Simulation summary

crystal  symmetry  case  theory  remark  result
La6AgSb5  C2/m  compare: mixture  LDA against the same mixture relaxed again  -  LDA decomposition energy (compound minus competing-phase mixture) 62 meV atom⁻¹
TaNbC  P21/m  -  r2SCAN  -  mean atomic volume 14 A^3/atom
InGaAs2  Pmc21  (100) surface  r²SCAN+rVV10  -  E_surf 0.7 J/m2
RbSbOF4  P2_1/m  -  r²SCAN+rVV10  -  formation energy -2.6 eV atom⁻¹
MnSn  P63/mmc  -  r2SCAN  -  B0 66 GPa
Cs3Mo2O8  C2/m  -  r²SCAN+U  the magnetic order is undecided  highest magnetic moment on any atom 0.43 μ_B; saturation magnetisation μ_0M_s 0.04 T; FM stabilisation energy against the most favourable competing order 0.0 meV per magnetic atom
AuCO3  Cmcm  -  r2SCAN  -  magnetization M 0.0 μB per atom
Cd3Zn7Al4Se15  Cm  neutral vacancy on the Cd sublattice, cadmium-rich environment  r2SCAN  -  E_f 0.8 eV
LaCu2O4  C2/c  -  r²SCAN+U  -  B0 156 GPa
ZnMoSi2N4Cl2  Pc  (010) surface plane  r2SCAN  -  ionisation energy 5.4 eV
BaSrBeO3  P2_1/c  -  r2SCAN  -  formation energy -2.9 eV atom⁻¹
Li2MgNi3O8  P4_332  (111) surface plane, nonmagnetic calculation  r2SCAN  may be polar  E_surf 2.2 J/m2